DFT results

Compound; Method; Remark; 0 K bond dissociation energy [eV]
reaction SiOI(g) → SiI(g) + O(g); B2GP-PLYP-D3(BJ)//ωB97X-D3(BJ); not checked against measurements; 5.65
the gas-phase dissociation GaMe2(NHMe) → GaMe2 + NHMe; ωB97M-V//ωB97X-D3(BJ); not checked against measurements; 3.65
the gas-phase dissociation Mo(CO)(NO) → Mo(NO) + CO; B2GP-PLYP-D3(BJ)//ωB97X-D3(BJ); "not checked against measurements; a ground state's spin is unsure; spin-contaminated"; 1.35
cleavage of the As(CF₃)₂–CF₃ bond in gas-phase As(CF₃)₃; ωB97M-V//ωB97X-D3(BJ); not checked against measurements; 2.67